{"formula": "hydroxylated m-ZrO₂(1̄11) slab with 4.5 bridge-bonded OH per nm² of surface", "case": "C atom (bonded to O and Co; one of 2 alike) of intact adsorbed CoCp(CO)2, coverage 0.75 × 10¹⁴ cm⁻²", "xc": "r²SCAN ΔSCF on r²SCAN+rVV10 geometries", "remark": "its lab check passed, but had no case like this; less sure, as electrons probably drifted into a level that the hole pulls down", "binding energy Eb of the carbon 1s level with respect to the vacuum level of the surface without adsorbates (calibrated to one measured line) [eV]": 292.44}
{"formula": "pristine W(110)", "case": "C atom (bonded to 3 H and S) of intact adsorbed MeSO3H, coverage 0.88 × 10¹⁴ cm⁻²", "xc": "RPBE ΔSCF on r²SCAN+rVV10 geometries", "remark": "its lab check passed, but had no case like this; at best metastable, as a reacted form is lower", "C 1s binding energy (referenced to the Fermi level, calibrated to one measured line) [eV]": 285.84}
{"formula": "bare (101̄0) face of AlN", "case": "C atom (in C6H16NSi; bonded to 3 H and C; C-C 1.54 Å; one of 3 alike) of reacted SiH3(NiPr2) (split into C6H16NSi (on Al and N) and H (on Al)), coverage 1.08 × 10¹⁴ cm⁻²", "xc": "HSE06 ΔSCF on r²SCAN+rVV10 geometries", "remark": "its lab check passed, but had no case like this; other products may be lower", "binding energy Eb of the carbon 1s level with respect to the vacuum level of the surface without adsorbates (calibrated to one measured line) [eV]": 290.36}
{"formula": "bare α-Al₂O₃ (11̄02) substrate", "case": "C atom (bonded to 3 H and Si; one of 3 alike) of intact adsorbed SiMe3Cl, coverage 0.82 × 10¹⁴ cm⁻²", "xc": "r²SCAN ΔSCF on r²SCAN+rVV10 geometries", "remark": "its lab check passed, but had no case like this; at best metastable, as a reacted form is lower", "binding energy Eb of the carbon 1s level with respect to the vacuum level of the surface without adsorbates (calibrated to one measured line) [eV]": 289.80}
{"formula": "amorphous HfO₂ bearing 6.7 OH groups per square nanometer", "case": "C atom (bonded to 2 H and 2 F) of intact adsorbed CH2F2, coverage 0.84 × 10¹⁴ cm⁻²", "xc": "HSE06 ΔSCF on r²SCAN+rVV10 geometries", "remark": "its lab check passed, but had no case like this; one small patch, and a learned potential made the glass; less sure, as electrons probably drifted into a level that the hole pulls down", "binding energy Eb of the carbon 1s level with respect to the vacuum level of the surface without adsorbates (calibrated to one measured line) [eV]": 295.07}
{"formula": "Ru(0001), with a full layer of H in fcc hollows", "case": "C atom (bonded to 3 H and Al; one of 2 alike) of intact adsorbed AlHMe2, coverage 0.99 per nm²", "xc": "r²SCAN ΔSCF on r²SCAN+rVV10 geometries", "remark": "its lab check passed, but had no case like this; a bond of the surface opens", "C 1s binding energy (referenced to the Fermi level, calibrated to one measured line) [eV]": 282.78}
{"formula": "hydroxylated hexagonal La₂O₃(0001) surface at a coverage of 10.0 OH nm⁻²", "case": "C atom (bonded to H, N and C; one of 2 alike) of intact adsorbed pyridine, coverage 0.83 × 10¹⁴ cm⁻²", "xc": "PBEsol ΔSCF on r²SCAN+rVV10 geometries", "remark": "its lab check passed, but had no case like this; one of several forms of this termination; the surface is metastable, as it has a lower form; a little less sure, as it converged slowly", "binding energy Eb of the carbon 1s level with respect to the vacuum level of the surface without adsorbates (calibrated to one measured line) [eV]": 290.20}
{"formula": "clean β-Si₃N₄(0001) slab", "case": "C atom (in C6H14NSi; bonded to 3 H and C; one of 2 alike) of reacted SiH3(NiPr2) (split into C6H14NSi (on N and Si), H (on Si) and 2 × H (on N)), coverage 0.67 × 10¹⁴ cm⁻²", "xc": "HSE06 ΔSCF on r²SCAN+rVV10 geometries", "remark": "its lab check passed, but had no case like this; the surface is metastable, as it has a lower form; other products may be lower", "binding energy Eb of the carbon 1s level with respect to the vacuum level of the surface without adsorbates (calibrated to one measured line) [eV]": 290.03}
{"formula": "pristine Pd(111)", "case": "C atom (bonded to H and 2 C, and to Pd of the surface) of intact adsorbed hexafluoroacetylacetone (enol), coverage 0.95 × 10¹⁴ cm⁻²", "xc": "RPBE ΔSCF on r²SCAN+rVV10 geometries", "remark": "its lab check passed, but had no case like this", "C 1s binding energy (referenced to the Fermi level, calibrated to one measured line) [eV]": 284.29}
{"formula": "pristine Rh(111)", "case": "C atom (bonded to H and 2 C, and to Rh of the surface; one of 3 alike) of intact adsorbed Pt(MeCp)Me3, coverage 1.01 × 10¹⁴ cm⁻²", "xc": "RPBE ΔSCF on r²SCAN+rVV10 geometries", "remark": "its lab check passed, but had no case like this; partly dissociated, with a bond stretched by over 18%", "C 1s binding energy (referenced to the Fermi level, calibrated to one measured line) [eV]": 283.77}
{"formula": "pristine Mo(110)", "case": "C atom (in CH3Al; bonded to 3 H and Al) of reacted AlMeCl2 (split into CH3Al (on Mo) and 2 × Cl (on Mo)), coverage 0.89 × 10¹⁴ cm⁻²", "xc": "PBEsol ΔSCF on r²SCAN+rVV10 geometries", "remark": "its lab check passed, but had no case like this; other products may be lower; a charge-transfer final state, so the main line may lie higher", "C 1s binding energy (referenced to the Fermi level, calibrated to one measured line) [eV]": 283.46}
{"formula": "hydroxylated wurtzite ZnO(0001) with a bridging OH density of 5.6 × 10¹⁴ cm⁻²", "case": "C atom (bonded to 3 H and C; one of 2 alike) of intact adsorbed ZnEt2, coverage 0.92 × 10¹⁴ cm⁻²", "xc": "r²SCAN ΔSCF on r²SCAN+rVV10 geometries", "remark": "its lab check passed, but had no case like this; the slab has an unscreened polarization field; the slab's own field lowers the top's lines by roughly 0.2 eV against the substrate's; at best metastable, as a reacted form is lower; a bond of the surface opens", "binding energy Eb of the carbon 1s level with respect to the vacuum level of the surface without adsorbates (calibrated to one measured line) [eV]": 288.23}
{"formula": "trimethylsilylated α-cristobalite SiO₂(101) (2.4 OSiMe3/nm², 2.4 OH/nm²)", "case": "surface C atom (bonded to 3 H, and to N of the adsorbate; 1.0 Å below the adsorbate-free surface's top heavy atom) beside reacted NH (turned into CH4N (with CH3 from the slab, on Si)), coverage 0.61 × 10¹⁴ cm⁻²", "xc": "r²SCAN ΔSCF on r²SCAN+rVV10 geometries", "remark": "its lab check passed, but had no case like this; one of several forms of this termination; other products may be lower", "binding energy Eb of the carbon 1s level with respect to the vacuum level of the surface without adsorbates (calibrated to one measured line) [eV]": 290.73}
{"formula": "bare GaN(10-10)", "case": "C atom (in C4H13N2Si; bonded to 3 H and N; C-N 1.49 Å; one of 2 alike) of reacted SiH(NMe2)3 (split into C4H13N2Si (on Ga and N) and C2H6N (on Ga)), coverage 1.01 per nm²", "xc": "HSE06 ΔSCF on r²SCAN+rVV10 geometries", "remark": "its lab check passed, but had no case like this; other products may be lower", "binding energy Eb of the carbon 1s level with respect to the vacuum level of the surface without adsorbates (calibrated to one measured line) [eV]": 291.05}
{"formula": "F/Si(100)-(2×1) (1 ML, one F per dimer atom)", "case": "C atom (in C2H6N; bonded to 3 H and N; one of 2 alike) of reacted Ti(NMe2)4 (split into C6H18FN3Ti (with F from the slab, with no bond to the surface) and C2H6N (on Si)), coverage 0.85 × 10¹⁴ cm⁻²", "xc": "HSE06 ΔSCF on r²SCAN+rVV10 geometries", "remark": "its lab check passed, but had no case like this; other products may be lower", "binding energy Eb of the carbon 1s level with respect to the vacuum level of the surface without adsorbates (calibrated to one measured line) [eV]": 291.22}
{"formula": "bare cubic TaN(100), distorted", "case": "C atom (bonded to 3 H and In, and to Ta of the surface; one of 2 alike) of intact adsorbed InMe3, coverage 0.65 per nm²", "xc": "r²SCAN ΔSCF on r²SCAN+rVV10 geometries", "remark": "its lab check passed, but had no case like this; the thin slab distorts; the surface is metastable, as it has a lower form; the slab is probably too thin, so it may be 0.4 eV off; at best metastable, as a reacted form is lower", "C 1s binding energy (referenced to the Fermi level, calibrated to one measured line) [eV]": 284.65}